DFT results

Task: estimate the RPA@r2SCAN result for RbMgH2F in P4/mmm, No. 123.
Answer: E_f -1.4 eV atom⁻¹

Q: What does BEEF-vdW give for Rb3La3S3Te2Se in Cm, No. 8?
A: The E_f is -1.8 eV atom⁻¹.

Q: What does r2SCAN+rVV10 give for CdNiC2O6 in R-3, No. 148?
A: The E_f is -1.5 eV atom⁻¹.

Task: estimate the HSE06 result for Cu3Y2AlO6 in C2/m.
Answer: E_f -2.4 eV atom⁻¹

Q: What does SevenNet-0 (machine-learned potential) give for Rb2SeI4 in I4/mmm?
A: The E_f is -1.0 eV atom⁻¹.

Task: estimate the r2SCAN+rVV10+SOC result for CsCl3 in R-3m, No. 166.
Answer: E_f -1.3 eV atom⁻¹

Q: What does MACE-MPA-0 (machine-learned potential) give for MoRh2 in Cmcm, No. 63?
A: The E_f is -0.2 eV atom⁻¹.

Task: estimate the PET-OMat-S (machine-learned potential) result for BaRhCoP2 in I-4m2.
Answer: E_f -0.9 eV atom⁻¹